compound; system; method; remark; shortest Sb-Sb distance within the cluster [Å]; shortest distance to a surface H atom [Å]; net Bader charge on the cluster [e]; net Hirshfeld spin moment on the cluster [μB]; adhesion energy against the free cluster frozen in this shape (positive if bound) [eV]
3-atom Sb cluster on Si(100)-(2×1):H with one H on each dimer atom; lowest in energy among the flat-lying isomers; r2SCAN+rVV10; the flat form isn't level; 2.70; 2.92; 0.06; 0.9; 0.37